DFT (r2SCAN) gives Ir10Cu4Au16Be10Al5 (space group I4/m) a calculated band gap of 0.00 eV.

r²SCAN+rVV10 predicts that the (0 1 0) facet of K2PtTe2 (space group Immm) has a surface energy of 0.45 J/m2.

DFT (r2SCAN) predicts that the (1 1 0) facet of ZnBeSnGeN4 (space group Pc) (remark: may be polar) has a surface energy of 1.77 J/m2.

DFT (r2SCAN) predicts that Co3Al2Si (space group P-3m1) has a bulk modulus of 208 GPa.